DFT results

Crystal; Symmetry; Case; Method; Remark; Isotropic ²⁹Si hyperfine parameter A_iso [MHz]; b(²⁹Si) (A∥ = a + 2b) [MHz]
β-silicon nitride; -; S substitutional on N (S_N), charge -2, spin 1/2, on the N site with 3 Si at a mean 1.74 Å, about C1 symmetry, nucleus: Si with 4 N at 1.71 to 1.75 Å, 3.04 Å from the atom with the most spin; HSE06 hybrid DFT; "this charge is never the stable one; the isotropic part lacks core polarization"; -62.7; -3.26
4H-silicon carbide; -; Ni substitutional on Si (Ni_Si), 4H polytype, charge -2, spin 1, on the hexagonal site of Si, about C3v symmetry, nucleus: Si with 4 C at 1.81 to 1.91 Å, 3.05 Å from the atom with the most spin, mean of 3 alike; DD-PBE0 on HSE06 geometries; the isotropic part lacks core polarization; -7.97; -0.81
zincblende Si0.5Ge0.5; -; Si vacancy neighboring a H interstitial (V_Si–H_i), an ordered alloy, charge 0, spin 1/2, about Cs symmetry, nucleus: Si with 4 Ge at 2.40 to 2.41 Å, 2.4 Å from the atom with the most spin, mean of 2 alike; r2SCAN on HSE06 geometries; the isotropic part lacks core polarization; -10.4; -3.87
α-quartz SiO2; P3221; Cu on Si's site, charge 0, spin 3/2, about C2 symmetry, nucleus: Si with 4 O at 1.61 to 1.63 Å, 3.11 Å from the atom with the most spin, mean of 2 alike, the higher in isotropic coupling's size of 2 such; DD-PBE0 on HSE06 geometries; the isotropic part lacks core polarization; 4.32; -0.89
diamond cubic silicon; Fd-3m, No. 227; Ge-vacancy complex (Ge_Si–V_Si), charge +1, spin 1/2, about Cs symmetry, nucleus: Si with 3 Si at 2.34 Å, with the most spin; HSE06 hybrid DFT; "sensitive to the k-mesh; rough, as it's sensitive to the k-mesh; the isotropic part lacks core polarization"; -341; -56.0
hafnon (hafnium silicate); -; O vacancy neighboring a H interstitial (V_O–H_i), charge 0, spin 1/2, about Cs symmetry, nucleus: Si with 4 O at 1.62 to 1.63 Å, 3.6 Å from the atom with the most spin; r2SCAN on HSE06 geometries; "this charge is never the stable one; the isotropic part lacks core polarization"; -49.5; -1.08